Calculated properties

crystal & symmetry & system & functional & remark & result \\
\hline
Sc3In3ZrSe8 & R-3m & Zr on Sc's site & hybrid DFT (HSE06) & further charges may be stable & E(1+/0) - E$_{VBM}$ 0.06 eV; donor ionization energy (1+/0) 0.24 eV \\
Co$_{2}$Ir$_{3}$Pt$_{2}$ & Cmmm & - & r2SCAN + spin-orbit coupling & - & orbital moment μ$_{L}$ of Co for b-axis magnetisation 0.086 μB; orbital moment μ$_{L}$ of Pt for b-axis magnetisation 0.059 μB; orbital magnetic moment of cobalt with spins along the a axis 0.069 μB \\
Ba$_{2}$HfSe$_{2}$S$_{2}$ & I4/mmm & hole transport & r2SCAN + spin-orbit coupling & The undoped crystal's own electrons and holes change the coefficient by 10 μV/K or more up to 10¹⁹ per cm³ at 900 K, and the second set's often at heavier doping and lower temperature too. Those values hang on the gap, and on giving electrons and holes the same relaxation time. r2SCAN usually makes a gap too narrow. HSE06 gives these bands a gap of 1.27 eV & (PF/τ)_max (300 K, abs(S) ≥ 100 μV/K) 16 ×10¹⁰ W/(m K² s) \\
AgTaS3 & Cmcm & - & GW (G₀W₀@HSE06) & - & computed E$_{g}$^dir 0.93 eV \\